r²SCAN on HSE06 geometries gives the N$_{O}$–V$_{Mg}$ center in rock-salt MgO (charge -1, spin 1, about C2v symmetry, nucleus: Mg with 5 O at 2.03 to 2.15 Å and 1 N at 2.19 Å, 2.19 Å from the atom with the most spin, mean of 4 alike) a ²⁵Mg quadrupolar coupling constant C$_Q$ of -2.63 MHz and a Voronoi spin population of the atom of 0.006 electrons.